DFT (r2SCAN) run on SrBi₂IrO₆ [P2₁/c] finished: maximum sphere-projected spin moment = 0.46 μB, total energy of the lowest non-AM ordering minus that of the lowest AM ordering = -4.2 meV per magnetic atom
DFT (r2SCAN) run on ScCo₄Ru [F-43m] finished: magnetic moment = 1.34 μB/atom
DFT (r2SCAN) run on CrIr₈ [I4/mmm] finished: atomic volume = 14.0 A^3/atom
DFT (r2SCAN) run on Ti₄CAs₂N [P-3m1] finished: Drude plasma frequency = 3.34 eV, root-mean-square Fermi velocity = 3.33 ×10⁵ m/s, ρ0 × λ = 15.4 ×10⁻¹⁶ Ω m², minimum plasma frequency = 3.31 eV, maximum plasma energy ħω_p = 3.36 eV, ρλ along the most favorable axis = 14.8 ×10⁻¹⁶ Ω m²